Calculated properties

1. orthorhombic strontium palladium phosphide (Sr3Pd2P3) (Cmcm): r2SCAN meta-GGA atomic volume 22.7 Å^3/atom